We ran DD-PBE0 on diffusion of the pair of substitutional Ge and a vacancy on Si sites along the Σ5 (210)[001] symmetric tilt grain boundary in diamond-cubic Si (charge 0) (remark: not checked against measurements) and found that its migration barrier (along [001]) is 2.14 eV, its migration barrier (along [1-20]) is 2.18 eV, its migration barrier in the easiest direction minus the bulk's is 1.57 eV and its migration barrier in the easiest direction minus the bulk's, plus the segregation energy is -0.26 eV.
We ran transition-state theory on HSE06-D3(BJ)//r2SCAN+rVV10 on the reaction Cl* + Ge2H6 → H* + GeH2(GeH3)Cl on Si0.5Ge0.5(100)-(2×1), with one Cl on each dimer atom (1.22 nm² cell, gas at 10 Pa) (remark: r2SCAN+rVV10 missed its lab check on sticking probabilities; a lower path may exist; a lower, reacted state exists; one random arrangement of the alloy) and found that its Arrhenius activation energy of the reaction from the adsorbed state (250 °C) is 1.34 eV, its log10 of the rate constant of the reaction from the adsorbed state in s⁻¹ (250 °C) is -1.4, its log10 of the reverse rate constant in s⁻¹ (250 °C) is 2.4 and its log10 of the reaction probability per collision (250 °C) is -14.6.
When Rh(CO)$_{2}$(a) → Rh(CO)(a) + CO(a) on the rhodium (111) surface is calculated with rev-vdW-DF2, the Rh-O distance in the transition state (breaking bond) is 3.14 Å, the magnitude of the transition state's imaginary frequency (rigid slab) is 58 cm-1, the net Bader charge on the adsorbate in the transition state is -0.35 e and the zero-point correction to the forward barrier is -0.01 eV.
We ran ωB97M-V//ωB97X-D3(BJ) on the gas-phase dissociation SnCpMe3⁻ (rearranged) → SnMe3⁻ + Cp (remark: not checked against measurements) and found that its dissociation energy at 0 K is 0.91 eV.
When polar orthorhombic Hf$_{0.5}$Zr$_{0.5}$O$_{2}$ (space group 29) with cation-site Zn at 6.25% and compensating O vacancies on 3.12% of the O sublattice (σ = 0, Hf$_{15}$Zr$_{15}$Zn$_{2}$O$_{62}$ SQS (one configuration), homogeneous P reversal through P4_2/nmc) is calculated with HSE06 on r2SCAN+rVV10 geometries, the calculated band gap (at the transition state) is 5.42 eV.
When the reaction Zn* + 2 F* + Sn(acac)2(g) → Zn vacancy + ZnF(acac)(g) + SnF(acac)(g) at a top Zn atom (originally bonded to 5 F) on ZnF2(110) (1.65 nm² cell) is calculated with rev-vdW-DF2//r2SCAN+rVV10 (remark: r2SCAN+rVV10 missed its lab check on which materials etch), the overall reaction energy per atom removed is 2.45 eV.
When CCCHCHCHCC* → CCCHCCHCC* + H* on Ru(10-15) is calculated with optB88-vdW//rev-vdW-DF2 (remark: not checked against measurements), the reaction energy (each species adsorbed separately) is 0.05 eV.
We ran optB88-vdW//rev-vdW-DF2 on atomic F adlayer on Co/Si-terminated CoSi$_{2}$(110) (slab area 1.21 × 10⁻¹⁴ cm² per cell) (remark: not checked against measurements; the surface itself rearranges; lies above a mixture of thinner and denser layers in rev-vdW-DF2) and found that its mean formation energy per adsorbate (7.4 per nm², against F2(g)) is -3.81 eV.